{"formula": "gas-phase dissociative ionization e⁻ + Ti(NH2)3(NMe2) → Ti(NH2)3 + NMe2⁺ + 2 e⁻", "xc": "r2SCAN-D4//ωB97X-D3(BJ)", "remark": "not checked against measurements; a ground state's spin is unsure; the ion is taken intact, though it has a lower isomer", "thermochemical threshold energy at 0 K [eV]": 11.80}
{"formula": "cubic molybdenum", "sg": "Im-3m", "case": "free-standing 0.67 nm thick (110) film, thickness: 3 atomic layers, adsorbate: F (ordered, top side only), coverage: 7.1 atoms/nm²", "xc": "r2SCAN", "relaxed interlayer spacing (layers 1 and 2 from the top) [Å]": 2.206, "relaxed interlayer spacing (layers 2 and 3 from the top) [Å]": 2.145}
{"formula": "amorphous gallium zinc oxide with an atomic Ga:Zn ratio of 5:1", "case": "O atom (bonded to 3 Ga; 2.41 Å from the defect) at an O vacancy (charge +2; the missing O was bonded to 2 Ga and 1 Zn; nearest metals Ga at 2.0 Å, Zn at 2.4 Å, Ga at 2.9 Å, Ga at 3.0 Å and Ga at 3.1 Å)", "xc": "HSE06 on r2SCAN geometries", "remark": "such values missed their lab check; a learned potential made the glass; includes a lasting rearrangement of the glass", "quadrupole coupling C_Q of ¹⁷O [MHz]": 3.94}
{"formula": "aqueous-phase reaction between CH3C(O)OOH and Si(OH)3(SiH3) forming CH3COOH and Si(OH)3(OSiH3)", "case": "undissociated species, c = 1 mol/L, pure H2O as implicit solvent only", "xc": "LC-ωPBE-D3(BJ)/SMD//B3LYP-D4", "remark": "checked against only a few measurements", "Gibbs energy of reaction at 25 °C [kJ/mol]": -539.9}
{"formula": "Si nitride Si-N scission by H3PO4 (Si(NHSiH3)2(NH2)-NH2 cluster, aqueous phase)", "case": "3 additional explicit waters, etchant concentration 1 mol/L, associative mechanism, alternative to the lowest-energy path located", "xc": "LC-ωPBE-D3(BJ)/SMD//B3LYP-D4", "remark": "this method missed its lab check; rough, as a constrained structure stands in for a saddle; ωB97M-V's Si-N barriers are far below those from measured etch rates", "Gibbs energy barrier at 25 °C (largest rise from the reactants or any minimum reached first) [kJ/mol]": 26.4}
{"formula": "ZrO2 in the polar orthorhombic phase (space group Pca2_1, No. 29) with uncompensated V_O on 6.25% of O sites", "case": "Zr32O60 simulation cell under stress-free conditions, homogeneous 180° switching through the Pbcm structure with oxygen crossing the metal-atom planes", "xc": "r2SCAN+rVV10", "remark": "this method missed its lab check; real films switch at far lower fields", "intrinsic coercive field from the path's steepest slope (forward) [MV/cm]": 10.1, "intrinsic coercive field from the path's steepest slope (backward) [MV/cm]": 9.9}
{"formula": "4H-SiC(11-20) that is otherwise covered with H", "case": "reaction SiHCl3(g) → SiHCl2* + Cl* (dissociative adsorption; SiHCl2 goes to the C atom and Cl to the Si atom) at two bonded surface atoms (bare Si and bare C), slab model with a 1.07 nm² lateral cell", "xc": "transition-state theory on ωB97M-V//r2SCAN+rVV10", "remark": "r2SCAN+rVV10 missed its lab check on barriers", "log10 of the rate of crossing the barrier in s⁻¹ (from the gas at 1 Torr, per free site, 1100 °C)": 2.7, "log10 of the rate of crossing the barrier in s⁻¹ (from the gas at 1 Torr, per free site, 1350 °C)": 2.5, "log10 of the rate of crossing the barrier in s⁻¹ (from the gas at 1 Torr, per free site, 1600 °C)": 2.4, "log10 of the rate constant of crossing the barrier in s⁻¹ (from the adsorbed state, 1100 °C)": 11.3, "log10 of the rate constant of crossing the barrier in s⁻¹ (from the adsorbed state, 1350 °C)": 11.4, "log10 of the rate constant of crossing the barrier in s⁻¹ (from the adsorbed state, 1600 °C)": 11.4}
{"formula": "a 2-atom Ag cluster on Si(111), with one H on each top Si atom", "case": "unreacted with the surface", "xc": "PBEsol", "remark": "the same calculation in r2SCAN+rVV10 missed its lab check", "energy of the heaped or upright form less the flat-lying form [eV]": 0.04}